rutile SnO2 (space group P42/mnm), N on O's site next to N on O's site, charge -1, spin 1/2, about Cs symmetry, nucleus: Sn with 1 N at 2.02 Å and 5 O at 2.08 to 2.10 Å, 4.18 Å from the atom with the most spin, mean of 2 alike by HSE06 hybrid DFT (remark: the isotropic part lacks core polarization) -> isotropic ¹¹⁹Sn hyperfine coupling a 32.2 MHz, axial ¹¹⁹Sn hyperfine coupling b (A∥ = a + 2b) 0.60 MHz
monoclinic hafnium oxide (space group P21/c, monoclinic), Ti_{Hf}-Sn_{Hf}, charge +1, spin 1/2, about C1 symmetry, nucleus: Sn with 7 O at 2.03 to 2.37 Å, part of the defect, 2.27 Å from the atom with the most spin by PBEsol on HSE06 geometries (remark: the isotropic part lacks core polarization) -> isotropic ¹¹⁹Sn hyperfine coupling a 109 MHz, axial ¹¹⁹Sn hyperfine coupling b (A∥ = a + 2b) 2.64 MHz
C (space group Fd-3m), O on C's site next to Sn on C's site, charge +1, spin 1/2, about Cs symmetry, nucleus: Sn with 1 O at 1.88 Å and 5 C at 1.88 to 2.58 Å, part of the defect, 2.61 Å from the atom with the most spin by HSE06 hybrid DFT (remark: the isotropic part lacks core polarization) -> isotropic ¹¹⁹Sn hyperfine coupling a 124 MHz, axial ¹¹⁹Sn hyperfine coupling b (A∥ = a + 2b) -13.5 MHz